Calculated properties

SrCH2O3Cl [C2/m, no. 12] by MACE-MPA-0 (machine-learned potential) -> shear modulus (Hill average) 14.30 GPa, Young's modulus (Hill average) 37.14 GPa, highest zone-centre vibration of the computed cell 3299 cm⁻¹, Poisson's ratio (Hill average) 0.299, longitudinal speed of sound in a polycrystal 4.299 km/s, transverse speed of sound in a polycrystal 2.303 km/s
Al2Si2O7(001) [C2/c, no. 15], 13.2 Å film by rigid-ion Morse (force field) -> surface energy 2.39 J/m²
4H-SiC [P63mc], Sb substituting for Si (site 1 of 2), 1 in 16 by PBEsol (remark: doubtful: it includes the strain energy of another functional's geometry) -> substitution energy 4.85 eV
Ni3Sn [Pmmn], (100) surface, 4.2 Å film by LDA -> work function 4.90 eV